DFT results

Calculations on LiMoTiZr (F-43m) with PET-MAD-S 1.6 (machine-learned potential) (remark: without LO-TO splitting) yield a highest zone-center phonon frequency of 409 cm-1. With r2SCAN, we obtain for BaCa<sub>2</sub>OP<sub>2</sub>Sr (I4mm) (uniaxial strain ε = -1% along [001]) (remark: without LO-TO splitting) a highest zone-center phonon frequency of 379 cm-1. Calculations on S<sub>2</sub>Se<sub>6</sub>Te<sub>2</sub>Zr<sub>5</sub> (P3m1) with rVV10 (remark: without LO-TO splitting) yield a highest zone-center phonon frequency of 298 cm-1. With MACE-MPA-0 (machine-learned potential), we obtain for IrNbPtRh (Pmmm) (remark: without LO-TO splitting) a highest zone-center phonon frequency of 203 cm-1. Calculations on Sr4Ta2O9 (P63/m) (on the lattice of Ca4Ta2O9) with MACE-MPA-0 (machine-learned potential) (remark: without LO-TO splitting) yield a highest zone-center phonon frequency of 860 cm-1. With SevenNet-l3i5+D3(BJ) (machine-learned potential), we obtain for AlInSe<sub>3</sub> (C2/m) (at 3 GPa) (remark: without LO-TO splitting) a highest zone-center phonon frequency of 406 cm-1. With SevenNet-l3i5 (machine-learned potential), we obtain for In<sub>3</sub>PSTe (P3m1) (remark: without LO-TO splitting) a highest zone-center phonon frequency of 155 cm-1. Calculations on BaCdRh<sub>2</sub> (R-3m) with PET-OMat-S (machine-learned potential) (remark: without LO-TO splitting) yield a highest zone-center phonon frequency of 201 cm-1.